## FePt2 (I41/amd)
OFR2 results
remark: not the ground state
density of electronic states g(E) within roughly 0.4 eV on either side of the Fermi level: 0.884 states/eV per atom
maximum local spin moment: 3.158 μB

## NbRu5CoAl5 (I-4m2), at 6 GPa
r2SCAN+rVV10 results
density of electronic states g(E) within roughly 0.4 eV on either side of the Fermi level: 0.507 states/eV per atom

## Ta2Sn3S10 (P-3m1)
r2SCAN+rVV10 results
density of electronic states g(E) within roughly 0.4 eV on either side of the Fermi level: 0.242 states/eV per atom

## VW2MoSe8 (Imm2)
r2SCAN+D3(BJ) results
density of electronic states g(E) within roughly 0.4 eV on either side of the Fermi level: 0.326 states/eV per atom

## Mg3TaO4 (Cmmm), on the lattice of Mg3VO4
DFT-PBEsol results
density of electronic states g(E) within roughly 0.4 eV on either side of the Fermi level: 0.294 states/eV per atom
Voigt–Reuss–Hill shear modulus: 101.8 GPa
Hill-averaged Young's modulus: 262.9 GPa
Poisson's ratio (Voigt–Reuss–Hill average): 0.291
isotropic aggregate V_P: 7.004 km s⁻¹
speed of sound (shear waves, polycrystal): 3.799 km s⁻¹

## Ta4MoSSe9 (R3m), +2.4% biaxial strain parallel to (0001), zero out-of-plane strain
DFT-r2SCAN results
density of electronic states g(E) within roughly 0.4 eV on either side of the Fermi level: 0.534 states/eV per atom

## Ca2V2Ni11Pd (I4/mmm)
DFT-PBEsol results
density of electronic states g(E) within roughly 0.4 eV on either side of the Fermi level: 0.903 states/eV per atom

## TaNb3W2Mo6 (Immm)
DFT-PBEsol results
density of electronic states g(E) within roughly 0.4 eV on either side of the Fermi level: 0.510 states/eV per atom

## Zr2TiCo3Cu6 (Fmmm), biaxially strained by -0.8% in the (001) plane
DFT-r2SCAN results
density of electronic states g(E) within roughly 0.4 eV on either side of the Fermi level: 0.382 states/eV per atom
strain-induced change in total energy: 0.885 meV atom⁻¹
average in-plane normal stress (+ tensile, − compressive): -1.334 GPa

## Ni3AuSn2 (P6/mmm), P6/mmm-type order, 67% pairs of dissimilar atoms
vdW-DF-cx results
density of electronic states g(E) within roughly 0.4 eV on either side of the Fermi level: 0.698 states/eV per atom

## Mo5Ge3 (I4/mcm), +1.5% axial strain in the [001] direction
DFT-HSE06 results
density of electronic states g(E) within roughly 0.4 eV on either side of the Fermi level: 0.513 states/eV per atom

## Co8BC3 (C2/m), no spin
DFT-r2SCAN results
density of electronic states g(E) within roughly 0.4 eV on either side of the Fermi level: 1.036 states/eV per atom
energy relative to the ferromagnetically initialized state: 31.72 meV per Co atom

## CoRhNi10 (I4/mmm), [001]–[110] shear strain: +1.5%
DFT-r2SCAN results
density of electronic states g(E) within roughly 0.4 eV on either side of the Fermi level: 1.067 states/eV per atom
spin polarization near E_F: -74.05 %
maximum local spin moment: 2.117 μB
strain-induced change in total energy: 1.133 meV atom⁻¹
shear stress component: 2.202 GPa

## RhAgP2O8 (C2/m), +3% biaxial strain in the (001) plane, other dimensions held
DFT-PBEsol results
density of electronic states g(E) within roughly 0.4 eV on either side of the Fermi level: 0.538 states/eV per atom
maximum local spin moment: 0.000 μB

## CoNi2Sn8 (P-1)
DFT-r2SCAN results
density of electronic states g(E) within roughly 0.4 eV on either side of the Fermi level: 0.443 states/eV per atom
Voigt–Reuss–Hill shear modulus: 31.07 GPa
Hill-averaged Young's modulus: 82.33 GPa
Poisson's ratio (Voigt–Reuss–Hill average): 0.325
isotropic aggregate V_P: 3.915 km s⁻¹
speed of sound (shear waves, polycrystal): 1.993 km s⁻¹

## Sc6Zn6SnGe2 (C2/m)
DFT-r2SCAN results
density of electronic states g(E) within roughly 0.4 eV on either side of the Fermi level: 0.652 states/eV per atom